compound, functional, remark, result
"largely disordered Al₃Ni/amorphous ZrO₂, with 7 O/nm² at the interface", r2SCAN with HSE06 band edges, a learned potential made the glass; doubtful, Φ_Bp 4.363 eV
amorphous Be0.8Ti0.2O1.03N0.11 on GaN, r2SCAN with hybrid band edges, a learned potential made the glass, hole barrier height 1.125 eV
"crystalline NbSc/amorphous Al₂O₃, with 4.5 O/nm² at the interface", r2SCAN with HSE06 band edges, a learned potential made the glass; doubtful, Φ_Bp 5.135 eV
largely disordered LuOs on amorphous HfO2 with 4.5 O/nm² between them, r2SCAN with HSE06 band edges, a learned potential made the glass; doubtful, Φ_Bp 4.569 eV